Within r2SCAN, magnesium tungstate (MgWO₄) (I4₁/a) (remark: without LO-TO splitting) is found to have an ω_max(Γ) of 905 cm-1. As measured, MgWO4 (wolframite, P2/c) has a highest zone-centre phonon of 916.8 cm⁻¹ (highest Raman-active mode (Ag); infrared modes not listed, Raman spectroscopy).